DFT results

| formula | space group | system | theory | remark | E_form [eV] |
|---|---|---|---|---|---|
| calcium rhodium nitride (Ca₂RhN₂) | I4/mmm, no. 139 | neutral H interstitial defect, 25-atom cell, from the pure elements | HSE | doubtful: it includes the strain energy of another functional's geometry | -0.10 |